{"compound": "purple plague (AuAl2)", "space_group": "Fm-3m", "system": "antimony-on-gold substitution (SbAu)", "method": "optB86b-vdW on r2SCAN geometries", "remark": "not checked against measurements", "heat of solution of antimony (references: bulk Sb and bulk Au) [eV]": 2.11}
{"compound": "La-substituted m-phase HfO2 (P21/c) with a La cation fraction of 6.25% and a compensating O-vacancy fraction of 1.56%", "system": "clamped to the polar phase's (111) plane at -3% biaxial strain, in its own lowest orientation, one quasi-random Hf30La2O63 cell", "method": "HSE06 on r2SCAN+rVV10 geometries", "remark": "not checked against measurements", "ΔE_HOMO relative to the polar Pca2_1 film, aligned at the anions [eV]": -0.02, "lowest unoccupied level relative to that of the polar Pca21 film, aligned at the anions [eV]": -0.30}
{"compound": "hydroxyl-covered monoclinic HfO2(-111) with OH densities of 2.3 nm⁻² (terminal) and 2.3 nm⁻² (bridging)", "system": "I atom (bonded to Ti) of intact adsorbed TiI4, coverage 0.76 per nm²", "method": "r2SCAN ΔSCF on r2SCAN+rVV10 geometries", "remark": "not checked against measurements; a bond of the surface opens", "core-level I 3d5/2 binding-energy shift (relative to I bonded to Ti in gaseous titanium tetraiodide) [eV]": -1.59, "initial-state part of the I 3d5/2 shift (relative to I bonded to Ti in gaseous titanium tetraiodide) [eV]": -0.66, "final-state (screening) part of the I 3d5/2 shift (relative to I bonded to Ti in gaseous titanium tetraiodide) [eV]": -0.93}
{"compound": "alpha-alumina", "system": "vacancy-gallium pair (VO–GaAl), charge -1, spin 1/2, about C1 symmetry, nucleus: O with 3 Al at 1.82 to 1.91 Å and 1 Ga at 2.18 Å, 2.18 Å from the atom with the most spin", "method": "PBEsol on HSE06 geometries", "isotropic hyperfine interaction with the oxygen-17 nucleus [MHz]": -45.7, "anisotropic ¹⁷O hyperfine coupling constant b (A∥ = a + 2b) [MHz]": -3.83, "quadrupolar coupling constant χ of oxygen-17 [MHz]": 1.76, "spin-up minus spin-down electron count in the atom's Voronoi cell [electrons]": 0.031}
{"compound": "ZrO2 (orthorhombic, Pca21, polar) with 3.12% of the anions replaced by S", "system": "stress-free, Zr32O62S2 cell, uniform polarization reversal with oxygen crossing the cation planes, through Pbcm", "method": "DFT (LDA)", "remark": "not checked against measurements", "ferroelectric switching energy barrier [meV per formula unit]": 91.4, "relative energy of the reversed state (initial state = 0, dopants not redistributed) [meV per formula unit]": 0.2, "spontaneous polarization Ps (half the switched charge along c) [μC/cm²]": 58.3}
{"compound": "InAlP2", "space_group": "P-4m2", "system": "silicon-on-aluminum substitution (SiAl), with the pure elements as reservoirs", "method": "r2SCAN with HSE06 band edges", "remark": "not checked against measurements", "midgap formation energy [eV]": 1.40, "most stable charge state with the Fermi level at midgap [e]": 1}
{"compound": "extra O atom at an interstitial site near the amorphous ZrO2/amorphous Al2O3 interface", "system": "0.2 Å into the amorphous Al2O3 from interface 2, bonded to 1 Al + 1 O + 2 Zr at charge 0, bonded to 1 Al + 2 Zr at charge -2", "method": "hybrid DFT (HSE06)", "remark": "one site in one model; not converged with the cell's size; this method missed its lab check; includes rebonding", "configuration coordinate displacement ΔQ for the 0/-2 transition [amu^½ Å]": 10.8}
{"compound": "SiH2CH3* on Ni–Si-terminated NiSi(111) with 1.9 preadsorbed Cp groups per nm²", "system": "1.54 nm² cell", "method": "r2SCAN+rVV10//rev-vdW-DF2", "remark": "the same calculation in rev-vdW-DF2 missed its lab check on clean surfaces", "ΔE_form with CH4, SiH4 and H2 gases as the energy reference [eV]": -0.78}
{"compound": "layered hexagonal polymorph of Al0.75Sc0.25N (kept unbuckled) containing 8.33% titanium in its cation sublattice and 8.33% carbon in its anion sublattice", "system": "stress-free, one quasi-random Al32Sc12Ti4C4N44 cell", "method": "DFT (LDA)", "remark": "not checked against measurements", "energy difference from the wurtzite phase, E − E_wurtzite [meV per formula unit]": 42.9}
{"compound": "amorphous In-Ga oxide (In:Ga = 1:2)", "system": "Ga atom (bonded to 5 O; to 4 O without the defect; 3.82 Å from the defect) at interstitial H (charge +1; as a hydroxyl; nearest metals Ga at 2.5 Å, Ga at 2.6 Å, Ga at 2.8 Å, Ga at 2.9 Å and In at 3.1 Å)", "method": "DFT (r2SCAN)", "remark": "not checked against measurements; a learned potential made the glass; includes a lasting rearrangement of the glass; without the cell's charged background, about 0.2 eV higher per unit of positive charge; with the core hole its sign may differ", "initial-state contribution to the Ga 1s binding energy shift from the average over Ga atoms in the defect-free film [eV]": 0.19, "Ga 1s binding energy shift in the initial-state approximation, relative to the same atom without the defect [eV]": -0.01}
{"compound": "a-HfO2 on a-InGaZnO4", "system": "O atom (bonded to 2 Ga at 1.91 to 2.02 Å and 2 In at 2.17 to 2.48 Å; 4.4 Å from the defect's centre; 4.4 Å into the amorphous InGaZnO4 from the interface) at an O vacancy (charge +2; 0.9 Å into the amorphous InGaZnO4 from the interface) in a stack", "method": "r2SCAN ΔSCF on HSE06 geometries", "remark": "atoms' shifts narrowly missed their lab check; one small model of the interface; includes a wider rearrangement of the stack", "O 1s binding energy shift relative to the average inside the defect-free amorphous InGaZnO4 [eV]": 0.89}
{"compound": "monoclinic zirconia", "system": "palladium-on-zirconium substitution (PdZr), charge +1, spin 1/2, about C1 symmetry, nucleus: Zr with 7 O at 2.05 to 2.36 Å, 2.36 Å from the atom with the most spin", "method": "hybrid DFT (HSE06)", "remark": "hardly checked against measurements for such a metal; a lower, rearranged state exists; the isotropic part is numerically unsure by about 3 MHz; the isotropic part lacks core polarization", "⁹¹Zr isotropic hyperfine coupling constant [MHz]": 6.97}
{"compound": "homogeneous gas reaction in which Pt(CH3)2 oxidatively adds PH3 to afford PtH(CH3)2(PH2)", "method": "ωB97X-D3(BJ)", "remark": "a species has a lower, rearranged form; a species is a high-lying triplet, not what would really form", "P···H distance for the cleaved bond in the product [Å]": 2.83, "MBO of the broken P–H bond in the product": 0.00, "distance between the newly bonded Pt and P atoms in the product [Å]": 2.28, "product Mayer bond order for the newly created Pt–P bond": 0.99, "distance between the newly bonded Pt and H atoms in the product [Å]": 1.59, "product Mayer bond order for the newly created Pt–H bond": 0.89}
{"compound": "amorphous In-Ga-Zn-O (In:Ga:Zn = 4:2:3)", "system": "O atom (of those within 4 Å) whose 1s level changes most at an O vacancy (charge +2)", "method": "r2SCAN with a full core hole", "remark": "such values missed their lab check; a learned potential made the glass; some sites aren't minima in HSE06; some sites include a lasting rearrangement of the glass", "O K-edge onset (σ = 0.25 Mb, 1 eV broadening, calibrated to expt. ZnO peak, avg. of 24 sites) [eV]": 531.76, "photon energy at which the O K-edge absorption cross-section rises to 0.25 Mb (lowest of 24 sites, 1 eV broadening, calibrated on the experimental ZnO peak) [eV]": 530.60, "upper end of the range of oxygen K-edge onsets across 24 sites (defined at 0.25 Mb, 1 eV spectral broadening, energy axis calibrated with the measured ZnO peak) [eV]": 533.19, "SD (1σ) of the O K-edge XANES onset energy over 24 sites [eV]": 0.73, "5-site average of the K-shell photoabsorption threshold Eth of O in a coordination environment of 2 In, 1 Ga and 1 Zn (0.25 Mb crossing, 1 eV smearing, calibrated to the experimental ZnO peak position) [eV]": 531.86, "site-averaged O K-edge XANES onset energy (3 sites with 3 In nearest neighbors, 0.25 Mb cross-section criterion, 1 eV broadening, energy scale aligned with the measured ZnO peak) [eV]": 531.24}
{"compound": "gas-phase RuHF4···BH3 adduct formed prior to ligand exchange to RuH2F3 and BH2F", "system": "quartet", "method": "ωB97M-V//ωB97X-D3(BJ)", "remark": "not checked against measurements", "enthalpy relative to the separated reactants at 298 K [kJ mol⁻¹]": -53.5}
{"compound": "clean (100) surface of TiN", "system": "Co atom (bonded to 3 C and H, and to N of the surface) of intact adsorbed CoCp(CO)2, coverage 0.86 per nm²", "method": "PBEsol ΔSCF on r2SCAN+rVV10 geometries", "remark": "not checked against measurements; partly dissociated, with a bond stretched by over 18%; less sure for a transition metal in a compound", "core-level Co 2p3/2 binding-energy shift (relative to Co bonded to 7 C in gaseous CoCp(CO)2, after adding the adsorbate-free surface's work function) [eV]": -4.23}
{"compound": "pyrrole adsorbed on Si(111), with one H on each top Si atom", "system": "coverage 0.87 per nm², intact", "method": "r2SCAN+rVV10", "d_min(C_ads···H_surf), nonbonded [Å]": 2.68}
{"compound": "non-crystalline Ga-Zn oxide of metal composition Ga:Zn = 5:1", "system": "Ga atom (bonded to 5 O; 2.52 Å from the defect) at interstitial H (charge -1; as H on metal; nearest metals Ga at 1.6 Å, Ga at 2.1 Å, Ga at 2.5 Å, Ga at 3.0 Å and Ga at 3.7 Å)", "method": "LAK on r2SCAN geometries", "remark": "such values missed their lab check; a learned potential made the glass; usually not the lowest form at this charge; includes a lasting rearrangement of the glass", "nuclear quadrupole coupling constant C_Q of ⁷¹Ga [MHz]": -12.5}
{"compound": "beta-silicon carbide", "system": "gold-on-silicon substitution (AuSi), net spin 2 μB at charge -1 and 1 μB at charge -2", "method": "HISS", "remark": "the spin is unsure", "configuration coordinate displacement ΔQ for the -1/-2 transition [amu^½ Å]": 0.99, "largest atomic displacement between the -1 and -2 charge states [Å]": 0.05}
{"compound": "non-crystalline GeS2", "system": "one Xe atom, at one cell's bottleneck, centred 2.59 Å from the nearest atom of the undisturbed glass, closest contact Xe to S 3.30 Å", "method": "r2SCAN+rVV10", "remark": "a learned potential made the glass; the top is approximate, as no saddle converged", "jump distance [Å]": 5.4, "largest net atomic displacement in the glass network on barrier crossing [Å]": 0.6, "activation energy for that single hop out of the shallower well (coarser computational settings) [eV]": 0.66, "single-jump Ea from the more stable side (coarser settings) [eV]": 0.83}
{"compound": "diniobium nitride (Nb2N)", "space_group": "P-31m", "system": "vacancy-mediated migration of platinum, on Nb's site, paired with a vacancy of Nb", "method": "RPBE on r2SCAN geometries", "remark": "not checked against measurements; activation energies built on it missed their lab check", "barrier to migration parallel to the (001) plane [eV]": 2.95, "Em (3D), upper bound [eV]": 2.96, "E_saddle,max (solute hops) − E_min (solute–vacancy pair) [eV]": 0.78}
{"compound": "gas-phase protolysis TaH3Cp2 + CH3SH → TaH3(CH3S)Cp + CpH", "method": "transition-state theory with Eckart tunneling on PW6B95-D3(BJ)//ωB97X-D3(BJ)", "remark": "the same calculation in ωB97M-V missed its lab check on rates; part of the path wasn't followed, so the barrier may be higher", "decadic logarithm of the reaction rate constant in cm³ per molecule per second at 100 °C in the high-pressure limit": -37.8, "decadic logarithm of the reaction rate constant in cm³ per molecule per second at 200 °C in the high-pressure limit": -32.9, "decadic logarithm of the reaction rate constant in cm³ per molecule per second at 300 °C in the high-pressure limit": -29.6, "decadic logarithm of the reaction rate constant in cm³ per molecule per second at 400 °C in the high-pressure limit": -27.2}
{"compound": "reaction Al(dmap)(CH3)2* → Al(dmap)(CH3)* + CH3* on Al-terminated θ-CuAl2(001) precovered with 3.3 dmap per nm²", "system": "1.83 nm² cell, dmap: 1-dimethylamino-2-propoxide", "method": "optB88-vdW//rev-vdW-DF2", "remark": "the same calculation in rev-vdW-DF2 missed its lab check on clean surfaces' barriers; the surface itself rearranges; the layer rearranges into a higher form than its reference, and a lower one may exist; it binds differently on the clean surface; the clean surface's cell may differ in width", "change in apparent activation energy relative to the clean surface, both measured from the gas phase [eV]": 2.79}
{"compound": "(0001) face of bare cobalt", "system": "ordered monolayer of the phosphonic acid C12H24F3O3P (R-PO(OH)2 → RPO3H* + ½ H2, R = 12,12,12-trifluorododecyl), 4.76 molecules per nm², 1 per cell", "method": "BEEF-vdW on rev-vdW-DF2 geometries", "remark": "this kind of calculation missed its lab check; such changes were mostly too negative", "work-function modification Δϕ due to the coating [eV]": -0.26}
{"compound": "HZO (HfZrO4)", "space_group": "Pc", "system": "vacancy-silicon pair (VO–SiHf), polar orthorhombic phase, Hf and Zr in alternate (001) planes, charge +2, at a 3-fold site of O, C1 symmetry, local vibrational mode: the 2nd highest of 2", "method": "DFT (r2SCAN)", "remark": "its lab check passed, but had no case like this; may lie within the host's longitudinal optical band", "harmonic frequency ω [cm-1]": 815, "harmonic frequency with the defect's ²⁸Si replaced by ³⁰Si [cm-1]": 807, "harmonic wavenumber after ¹⁶O → ¹⁸O isotopic substitution of one oxygen atom 1.68 Å from the defect's silicon [cm-1]": 807}
{"compound": "diamond (Fd-3m) with Sb on 0.781% of the C sites (1.4×10²¹ cm⁻³)", "system": "periodic array of neutral dopants, at the undoped r2SCAN lattice", "method": "DFT (r2SCAN)", "remark": "not checked against measurements", "Δ(EF − E_CBM) on switching on spin-orbit coupling for the pristine host in the rigid-band approximation (RBA) at the same n-type carrier density [eV]": 0.000}
{"compound": "nickel disilicide (NiSi2)", "space_group": "Fm-3m", "system": "migration of the molybdenum interstitial", "method": "DFT (r2SCAN)", "molybdenum Bader net charge in the minimum-energy state [e]": 0.14, "magnetic moment of the molybdenum atom in the minimum-energy configuration [μ_B]": 0, "relaxation volume Ω_rel of the lowest-energy state [Å3]": 13.7, "shortest Mo-Si distance in the lowest-energy state [Å]": 2.48, "shortest Mo-Ni distance in the lowest-energy state [Å]": 2.76}
{"compound": "α-cristobalite SiO2(101) surface with a single-silanol density of 4.9 nm⁻²", "system": "reaction Ni(CO)4 → Ni(CO)3* + CO (neutral ligand's displacement), 1.63 nm² cell", "method": "rev-vdW-DF2//r2SCAN+rVV10", "remark": "not checked against measurements", "adsorption energy of the reactant before it reacts (negative values mean binding) [eV]": -0.38, "E(separated products) − E(separated reactants) [eV]": 0.85, "reaction energy for the lowest-energy site found, between separated reactants and separated products [eV]": 0.72, "ΔE_rxn from the separated reactants to the adsorbed products, prior to desorption [eV]": 0.72, "product desorption energy [eV]": 0.13}
{"compound": "free-standing (111)-cut slab of CaF₂-type CeO2 (Fm-3m) containing 5 cation planes", "system": "at -2% biaxial strain, bare", "method": "r2SCAN+rVV10", "remark": "not checked against measurements", "⟨q_Bader⟩ of cations in cation layer 1 (surface layer = 1, average of both faces) [e]": 2.37, "⟨q_Bader⟩ of cations in cation layer 2 (surface layer = 1, average of both faces) [e]": 2.38, "⟨q_Bader⟩ of cations in cation layer 3 (surface layer = 1, average of both faces) [e]": 2.38}
{"compound": "a free-standing (101) film of 6 cation layers cut from tetragonal (P42/nmc) ZrO2", "system": "indexed on a 3.6 × 3.6 × 5.2 Å cell, bare, doped with 1 Zn for Zr and 1 O vacancy per 45 Å² cell, dopants in the outermost cation layer", "method": "r2SCAN+rVV10", "remark": "not checked against measurements; the doped film is only metastable", "dopant-induced mean bond-vector change of cation layer 1 (layers counted from the face near the dopants) [Å]": 0.61, "dopant-induced mean bond-vector change of cation layer 2 (layers counted from the face near the dopants) [Å]": 0.30, "dopant-induced mean bond-vector change of cation layer 3 (layers counted from the face near the dopants) [Å]": 0.10, "dopant-induced mean bond-vector change of cation layer 4 (layers counted from the face near the dopants) [Å]": 0.03, "dopant-induced mean bond-vector change of cation layer 5 (layers counted from the face near the dopants) [Å]": 0.01, "dopant-induced mean bond-vector change of cation layer 6 (layers counted from the face near the dopants) [Å]": 0.01}
{"compound": "borosilicate glass with a 4:15 molar ratio of boron to silicon (model composition Si30B8O72)", "system": "reaction B-O + HCl → B-Cl + H-O of one molecule with one B-O bond, at one 1.37 Å bond picked as typical, with the attacked B bonded to 3 O, and the leaving O to 1 B and 1 Si at an angle of 131° to the bond, at the transition state", "method": "r2SCAN+rVV10", "remark": "the glass is a bond-switching model; the highest of 2 saddles", "partial-Hessian imaginary frequency (remaining host atoms fixed) [cm-1]": 283, "d(B–O) between the attacked and leaving atoms [Å]": 1.55, "interatomic distance from the attacked B center to the Cl of the reacting molecule [Å]": 2.33, "distance d(Cl–H) between the molecule's Cl and the H being transferred [Å]": 1.77, "O···H distance (leaving atom to transferred atom) [Å]": 1.06}
{"compound": "bare tetragonal SrTiO3(001), TiO2-ended", "system": "ordered monolayer of the amine C8H19N (R-NH2 → RNH2*, R = octyl)", "method": "r2SCAN+rVV10 on rev-vdW-DF2 geometries", "remark": "this kind of calculation missed its lab check", "surface density that minimises the energy per molecule, of the two values 3.3 and 4.95 [molecules/nm²]": 3.30}